Simulation summary

Q: What does GGA-PBEsol give for Ba2ZrTiO6 (space group Fm-3m)?
A: The average ε∞ is 5.685, the long-wavelength refractive index n∞ averaged over polarisation directions is 2.384 and the extraordinary minus ordinary refractive index is 0.000.